Compound; Space group; Case; Theory; Remark; Result
K3In2I5; I4/mmm, #139; -; PET-OMat-S (machine-learned potential); -; volume 45.2 Å³ per atom
LaHgO6I; P312, #149; -; MS1; -; electron effective mass 0.56 electron masses
ordered Sn0.25Ge0.75S2; P1, #1; -; GGA-PBEsol; -; "transverse speed of sound in a polycrystal 1.815 km/s; elastic Debye temperature 204.7 K"
NaCd2AlS4; I-42m, #121; -; r²SCAN; -; hole mass (harmonic mean over directions) 0.843 m_e
MgCuAs; P63/mmc; -; GGA-PBEsol; -; formation energy -0.30 eV per atom
Li2SiS3; Cc, #9; -; r²SCAN; doubtful; hole mass (harmonic mean over directions) 2.277 m_e
InAl3SbAs3; P3m1, #156; +3% biaxial strain in (10-10), no Poisson relaxation; PET-OMat-S (machine-learned potential); -; "energy relative to the unstrained cell 19.00 meV/atom; mean in-plane stress, positive in tension 3.570 GPa"
YRhH6; R-3m, #166; -; r²SCAN; -; formation energy -0.46 eV per atom